With r²SCAN+rVV10, we obtain for isolated V atom on a suspended pristine 1T-ZrS2 monolayer (as adsorbed) (remark: this method missed its lab check) a distance of the atom from the monolayer mid-plane of 2.30 angstrom.
Calculations on single Pb atom on freestanding graphene with a V3 defect (as adsorbed) with r²SCAN+rVV10 (remark: this method missed its lab check) yield a distance of the atom from the monolayer mid-plane of 1.71 angstrom.
Calculations on one Mo atom on free-standing monolayer 1H-MoS2 with a 21.8° tilt boundary of pentagons and heptagons, with Mo-Mo bonds (at the saddle point for penetration through the sheet) with r²SCAN+rVV10 yield a distance of the atom from the monolayer mid-plane of 0.33 angstrom, a Bader charge of Mo of 0.96 e, a shortest Mo–S interatomic distance of 2.46 angstrom, a minimum Mo-Mo interatomic separation of 2.50 angstrom and an energy penalty for distorting the sheet of 2.51 eV.
Calculations on isolated Ca atom on a suspended pristine 1T-PtSe2 monolayer (at the saddle point for penetration through the sheet) with r²SCAN+rVV10 yield a distance of the atom from the monolayer mid-plane of 0.00 angstrom, a Bader charge of Ca of 1.42 e, a local magnetic moment on the Ca atom from Hirshfeld partitioning of 0.00 μB, a net spin moment of 0 μB, a shortest Ca–Pt interatomic distance of 2.67 angstrom and a shortest Ca–Se interatomic distance of 2.82 angstrom.
Calculations on isolated Al atom on a suspended pristine 1T-HfSe2 monolayer (as adsorbed) with r²SCAN+rVV10 (remark: this method missed its lab check) yield a distance of the atom from the monolayer mid-plane of 3.22 angstrom.
Calculations on a single Sr atom on free-standing graphene with a mono-H-terminated divacancy (4 rim atoms, one H each) (as adsorbed) with r²SCAN+rVV10 (remark: this method missed its lab check) yield a distance of the atom from the monolayer mid-plane of 2.18 angstrom.
Calculations on single Au atom on free-standing monolayer 1H-MoSe2 with a single Mo vacancy (at the saddle point for penetration through the sheet) with r²SCAN+rVV10 yield a distance of the atom from the monolayer mid-plane of 0.00 angstrom, a Bader charge of Au of 0.07 e, a local magnetic moment on the Au atom from Hirshfeld partitioning of 0.14 μB, a net spin moment of 3 μB, a shortest Au–Se interatomic distance of 2.47 angstrom and a shortest Au–Mo interatomic distance of 2.94 angstrom.
With r²SCAN+rVV10, we obtain for one K atom on a free-standing octahedral (1T) PtS2 monolayer missing one S atom from the upper face and a nearest S atom from the lower face (as adsorbed) (remark: this method missed its lab check) a distance of the atom from the monolayer mid-plane of 2.85 angstrom.
Calculations on one Pd atom on free-standing monolayer 1T-ZrS2 with two S vacancies, one in each face and as close as they can be (where it lands) with r²SCAN+rVV10 (remark: this method missed its lab check) yield a distance of the atom from the monolayer mid-plane of 1.53 angstrom.
Calculations on a single Mg atom on free-standing graphene with a mono-H-terminated divacancy (4 rim atoms, one H each) (as adsorbed) with r²SCAN+rVV10 (remark: this method missed its lab check) yield a distance of the atom from the monolayer mid-plane of 3.56 angstrom.
With r²SCAN+rVV10, we obtain for isolated Co atom on free-standing monolayer h-BN with a four-atom hole (one N and its 3 neighbours) passivated by one H on each of its 6 rim atoms (at the saddle point for penetration through the sheet) a distance of the atom from the monolayer mid-plane of 0.10 angstrom, a Bader charge of Co of 0.15 e, a local magnetic moment on the Co atom from Hirshfeld partitioning of 2.46 μB, a net spin moment of 3 μB, a shortest Co–N interatomic distance of 2.05 angstrom and an energy penalty for distorting the sheet of 0.69 eV.
Calculations on one W atom on free-standing monolayer 1H-WSe2 with a vacancy of one W and all its six Se neighbours (as adsorbed) with r²SCAN+rVV10 (remark: this method missed its lab check) yield a distance of the atom from the monolayer mid-plane of 0.47 angstrom.
With r²SCAN+rVV10, we obtain for one In atom on free-standing pristine monolayer 1T-HfSe2 (at the transition state for passing through) a distance of the atom from the monolayer mid-plane of 0.78 angstrom, a Bader charge of In of 0.61 e, a local magnetic moment on the In atom from Hirshfeld partitioning of 0.02 μB, a net spin moment of 1 μB, a shortest In–Se interatomic distance of 2.48 angstrom and a shortest In–Hf interatomic distance of 2.70 angstrom.
With r²SCAN+rVV10, we obtain for Pd on free-standing pristine graphene under +4% biaxial strain (tensile) (at the saddle point for penetration through the sheet) a distance of the atom from the monolayer mid-plane of 0.51 angstrom, a Bader charge of Pd of 0.48 e, a local magnetic moment on the Pd atom from Hirshfeld partitioning of 0.04 μB, a net spin moment of 0 μB, a shortest Pd–C interatomic distance of 1.93 angstrom and an energy penalty for distorting the sheet of 12.21 eV.
Calculations on one Re atom on defect-free freestanding single-layer GaS (at the saddle point for penetration through the sheet) with r²SCAN+rVV10 (remark: the highest hop lies on one face, not in the crossing) yield a distance of the atom from the monolayer mid-plane of 3.99 angstrom, a Bader charge of Re of 0.32 e, a local magnetic moment on the Re atom from Hirshfeld partitioning of 4.38 μB, a net spin moment of 5 μB, a shortest Re–S interatomic distance of 2.53 angstrom and a shortest Re–Ga interatomic distance of 2.83 angstrom.
With r²SCAN+rVV10, we obtain for one Ca atom on free-standing pristine monolayer 1T-HfS2 (where it lands) (remark: this method missed its lab check) a distance of the atom from the monolayer mid-plane of 3.01 angstrom.
Calculations on one Ta atom on a free-standing octahedral (1T) ZrS2 monolayer missing one S atom from the upper face and a nearest S atom from the lower face (as adsorbed) with r²SCAN+rVV10 (remark: this method missed its lab check) yield a distance of the atom from the monolayer mid-plane of 1.97 angstrom.
With r²SCAN+rVV10, we obtain for one He atom on free-standing pristine graphene (at the transition state for passing through) a guest–midplane distance of 0.00 angstrom, a Bader charge on He of -0.11 e, a minimum guest-to-sheet helium–carbon distance r_min of 1.52 angstrom, a pore widening, taken as the average in-plane shift of the nearest atoms away from the guest of 0.10 angstrom, a displacement of the most displaced sheet atom of 0.10 angstrom and a ΔE_def of the membrane of 1.38 eV.
With r²SCAN+rVV10, we obtain for single W atom on free-standing monolayer 1H-MoSe2 with a V_MoSe6 vacancy complex (one Mo and its six Se neighbours missing) (at the minimum-energy position) a distance of the atom from the monolayer mid-plane of 0.33 angstrom, a Bader charge of W of 0.84 e, a local magnetic moment on the W atom from Hirshfeld partitioning of 0.00 μB, a net spin moment of 2 μB, a shortest W–Se interatomic distance of 2.54 angstrom and a shortest W–Mo interatomic distance of 2.66 angstrom.
Calculations on one Fe atom on unsupported monolayer h-BN with a four-atom pore (one N and its three neighbours missing) (as adsorbed) with r²SCAN+rVV10 (remark: this method missed its lab check) yield a distance of the atom from the monolayer mid-plane of 0.06 angstrom.
With r²SCAN+rVV10, we obtain for single silver adatom on a suspended pristine graphene membrane (at the saddle point for penetration through the sheet) a distance of the atom from the monolayer mid-plane of 0.71 angstrom, a Bader charge of Ag of 0.59 e, a local magnetic moment on the Ag atom from Hirshfeld partitioning of 0.07 μB, a net spin moment of 1 μB, a shortest Ag–C interatomic distance of 2.02 angstrom and an energy penalty for distorting the sheet of 13.89 eV.
Calculations on a single Pt atom on free-standing graphene with a single C vacancy (biaxial tension, 6%) (at the saddle point for penetration through the sheet) with r²SCAN+rVV10 yield a distance of the atom from the monolayer mid-plane of 0.00 angstrom, a Bader charge of Pt of 0.36 e, a local magnetic moment on the Pt atom from Hirshfeld partitioning of 0.00 μB, a net spin moment of 0 μB, a shortest Pt–C interatomic distance of 1.87 angstrom and an energy penalty for distorting the sheet of 0.33 eV.
Calculations on one Au atom on free-standing pristine monolayer 1T-ZrS2 (at the transition state for passing through) with r²SCAN+rVV10 yield a distance of the atom from the monolayer mid-plane of 0.00 angstrom, a Bader charge of Au of -0.12 e, a local magnetic moment on the Au atom from Hirshfeld partitioning of 0.01 μB, a net spin moment of 1 μB, a shortest Au–S interatomic distance of 2.35 angstrom and a shortest Au–Zr interatomic distance of 2.65 angstrom.
With r²SCAN+rVV10, we obtain for one Pt atom on free-standing monolayer h-BN with a divacancy (where it lands) (remark: this method missed its lab check) a distance of the atom from the monolayer mid-plane of 0.76 angstrom.